Simulation summary

When the (211) surface of Th2Cu in I4/mcm is calculated with r2SCAN, the adsorption energy of OH calculated with the r²SCAN functional is -2.09 eV.

We ran LDA on Zr3Sc in P6_3/mmc and found that its shear modulus μ is 44 GPa and its Young's modulus E is 115 GPa.

When In2ZnGeO6 in R3 is calculated with r2SCAN, the shear modulus μ is 65 GPa and the Young's modulus E is 169 GPa.

We ran r2SCAN on ZnAg2GeTe4 in I-4 and found that its shear modulus μ is 17 GPa and its Young's modulus E is 45 GPa.

We ran r2SCAN on Pb2HfZrO6 in Cm and found that its cell volume per atom is 14.5 Å³ per atom.

We ran r2SCAN on ZrCa2O4(111) in Pbam and found that its electron affinity at the semilocal level is 0.93 eV and its semilocal ionization energy is 5.31 eV.

When NdZrIr in P4/nmm is calculated with r2SCAN, the shear modulus μ is 26 GPa and the Young's modulus E is 71 GPa.

We ran r²SCAN+rVV10 on Ca4N2S in I41/amd and found that its formation energy per atom is -1.38 eV per atom.

When Al2CS in I-42d is calculated with the study of doping limits (r²SCAN, against HSE06's band edges), the n-type pinning energy below the CBM is -0.77 eV and the p-type pinning level E_pin − E_VBM is 1.17 eV.

When AlTlTe2 in I4/mcm is calculated with r²SCAN+rVV10, the bulk modulus K is 29 GPa.

When In4NiPr in Cmcm is calculated with r²SCAN+rVV10 (remark: 4f moments left out), the net spin moment is 0.00 μB/atom.

We ran r2SCAN on Ir5Cr3 in Amm2 and found that its net spin moment is 0.14 μB/atom.

We ran r²SCAN+rVV10 on ScNdSb in I4/mmm (remark: 4f moments left out) and found that its maximum local magnetic moment is 0.52 μB, its J_s is 0.00 T, its magnitude of the spin polarization at the Fermi level is 0.00 % and its magnetic energy difference ΔE = E_other − E_FM (lowest-energy other order) is -10 meV per magnetic atom.

When Ir3GaO8 in Immm is calculated with r2SCAN, the maximum local magnetic moment is 0.30 μB, the J_s is 0.00 T, the magnitude of the spin polarization at the Fermi level is 0.00 % and the magnetic energy difference ΔE = E_other − E_FM (lowest-energy other order) is -9 meV per magnetic atom.

When InBa3N in C2/m is calculated with r²SCAN+rVV10, the calculated density is 5.10 g/cm³, the E_compound − E_competing phases is -11 meV atom⁻¹, the cohesion energy is 3.46 eV per atom and the N(E_F) is 0.41 per eV per atom.

We ran r²SCAN+rVV10, against HSE06's band edges on a Sb_{Te} center in TaTeCl9 in C2/c and found that its deepest defect transition level, from the nearer of the VBM and CBM is 1.66 eV and its dopant acceptor level above the VBM is 2.07 eV.

We ran r²SCAN+rVV10 on Sc5SiSe4 in I4/m and found that its bulk modulus K is 87 GPa.

When Ti15Cu8SiO40 in P1 is calculated with r2SCAN, the calculated density is 4.71 g/cm³, the E_compound − E_competing phases is 76 meV atom⁻¹ and the cohesion energy is 6.03 eV per atom.

We ran the study of adsorption in HSE06 (starting from r²SCAN+rVV10's structures) on Ga5Sb3Te3(010) in Pmm2 (slab: large) and found that its DFT-HSE06 adsorption energy of atomic hydrogen is 0.11 eV.

We ran HSE06 on BeHg4Te5 in I-4 and found that its calculated lowest direct bandgap is 0.70 eV.

When AlInRaSe4 in P4/nbm is calculated with r²SCAN+rVV10, the cell volume per atom is 32.0 Å³ per atom.

We ran r²SCAN, with faces that a learned potential relaxed and DFT didn't on V3CaO5 in Cmcm and found that its 5 nm particle formation energy from slabs optimized with a machine learning potential rather than DFT is -2.602 eV per atom.

We ran r2SCAN on NiYGe2 in Cmcm and found that its cell volume per atom is 17.6 Å³ per atom.

When hexagonal InFeO3 in P6_3/mmc (ion: O, by: vacancy, directions: 1) is calculated with a search for hops corrected in HSE06 (with a learned potential, which alone relaxed some or all structures) (remark: here with no correction for the supercell's size), the HSE06 migration energy for vacancy-mediated O diffusion along the most favorable pathway is 1.19 eV.